crystal & space group & case & measured & theory & result \\
\hline
CdHgSTe & Pmm2, no. 25 & (001) plane strained biaxially by -0.5% & - & DFT (PBE) & a-axis lattice constant 4.443 Å; unit cell dimension b 4.453 Å; lattice parameter c 12.58 Å; ρ$_{calc}$ 6.306 g/cm^3; mean NN distance 2.698 Å; shortest S nearest-neighbour distance 2.599 Å \\
HgMnS$_2$ & Cm, no. 8 & (001) plane strained biaxially by -0.8% & - & DFT (PBE) & a-axis lattice constant 6.914 Å; unit cell dimension b 4.058 Å; lattice parameter c 6.746 Å; ρ$_{calc}$ 5.609 g/cm^3; mean NN distance 2.428 Å; shortest S nearest-neighbour distance 2.377 Å \\
Co$_2$Cs$_2$O$_7$Zn$_4$ & P4$_2$/mnm, no. 136 & - & - & PBE+U & a-axis lattice constant 11.16 Å; lattice parameter c 3.511 Å \\
Pb₄AsTe₂Br & No. 2 & ordered variant in C2/m & - & DFT (PBE) & a-axis lattice constant 4.526 Å; unit cell dimension b 7.918 Å; lattice parameter c 8.029 Å; ρ$_{calc}$ 7.603 g/cm^3; mean NN distance 3.091 Å \\
AlGaIn₂Se₆ & #146 & [0001] axis strained uniaxially by +1.5% & - & DFT (PBEsol) & a-axis lattice constant 6.629 Å; lattice parameter c 18.32 Å; ρ$_{calc}$ 5.716 g/cm^3; mean NN distance 2.577 Å; shortest Ga nearest-neighbour distance 2.563 Å; longest center-to-vertex distance in the Ga coordination polyhedron 2.627 Å \\
gamma-AlTi & P4/mmm, no. 123 & - & AlTi (tetragonal P4/mmm): a = 2.826, c = 4.074 Å (phase in multiphase Dy-doped Ti-Al alloy, XRD Rietveld refinement); AlTi (γ, P4/mmm): density = 3.83 g/cm³ & DFT (PBE) & a-axis lattice constant 2.821 Å; lattice parameter c 4.077 Å; ρ$_{calc}$ 3.830 g/cm^3; mean NN distance 2.821 Å \\
tetragonal SrSnO3 & I4/mcm & +2.25% uniaxial strain along [001] & unstrained SrSnO3 (orthorhombic, Pnma): density = 6.56 g/cm³ (powder, X-ray density) & DFT (PBEsol) & a-axis lattice constant 5.633 Å; lattice parameter c 8.440 Å; ρ$_{calc}$ 6.307 g/cm^3; mean NN distance 2.170 Å; shortest O nearest-neighbour distance 2.049 Å; longest center-to-vertex distance in the O coordination polyhedron 2.110 Å \\
CdSb & Pbca, no. 61 & (001) plane strained biaxially by +1.5% & CdSb (Pbca): a = 6.47 Å (300 K, on the paper's own axes); unstrained CdSb (orthorhombic, Pbca): density = 6.92 g/cm³ & DFT-LDA & a-axis lattice constant 6.484 Å; unit cell dimension b 8.280 Å; lattice parameter c 8.357 Å; ρ$_{calc}$ 6.934 g/cm^3; mean NN distance 2.789 Å; shortest Cd nearest-neighbour distance 2.789 Å \\
Mo$_2$S$_7$SeW$_2$ & Pm, no. 6 & -2% axial strain in the [010] direction & - & PBE+D3(BJ) & a-axis lattice constant 5.506 Å; unit cell dimension b 3.105 Å; lattice parameter c 12.24 Å; ρ$_{calc}$ 6.851 g/cm^3; mean NN distance 2.404 Å; shortest W nearest-neighbour distance 2.391 Å \\
MoO$_6$W & P6/mmm, no. 191 & - & - & DFT-LDA & a-axis lattice constant 7.359 Å; lattice parameter c 7.561 Å; ρ$_{calc}$ 5.279 g/cm^3; mean NN distance 1.890 Å \\
Pb$_3$Si$_5$ & Pmm2, no. 25 & -0.5% axial strain in the [100] direction & - & r2SCAN meta-GGA & a-axis lattice constant 4.038 Å; unit cell dimension b 4.244 Å; lattice parameter c 12.51 Å; ρ$_{calc}$ 5.900 g/cm^3; mean NN distance 2.500 Å; shortest Si nearest-neighbour distance 2.391 Å \\
LiS$_2$Zr & R3m, no. 160 & - & - & DFT (PBE) & a-axis lattice constant 3.583 Å; lattice parameter c 19.71 Å; ρ$_{calc}$ 3.689 g/cm^3; mean NN distance 2.616 Å \\
KO$_3$PZn$_4$ & P$\bar{6}$m2, no. 187 & - & - & DFT (PBE) & a-axis lattice constant 6.475 Å; lattice parameter c 4.033 Å; ρ$_{calc}$ 4.304 g/cm^3; mean NN distance 2.106 Å \\
Nd$_2$Tl$_3$Zn$_3$ & Pmmm, no. 47 & (010) plane strained biaxially by +1.6% & - & DFT (PBE) & a-axis lattice constant 4.590 Å; unit cell dimension b 4.616 Å; lattice parameter c 9.539 Å; ρ$_{calc}$ 9.020 g/cm^3; mean NN distance 3.216 Å; shortest Zn nearest-neighbour distance 3.173 Å \\
BaO$_6$Ru$_2$Sr & Amm2, no. 38 & +0.5% axial strain in the [001] direction & - & DFT (PBEsol) & a-axis lattice constant 7.448 Å; unit cell dimension b 3.245 Å; lattice parameter c 10.38 Å; ρ$_{calc}$ 6.928 g/cm^3; mean NN distance 2.109 Å; shortest Ru nearest-neighbour distance 1.932 Å \\
RuSe$_2$ & Pnnm, no. 58 & -2.4% axial strain in the [010] direction & unstrained RuSe2 (pyrite, Pa-3): density = 8.25 g/cm³ & DFT (PBEsol) & a-axis lattice constant 4.876 Å; unit cell dimension b 5.795 Å; lattice parameter c 3.763 Å; ρ$_{calc}$ 8.089 g/cm^3; mean NN distance 2.409 Å; shortest Ru nearest-neighbour distance 2.409 Å \\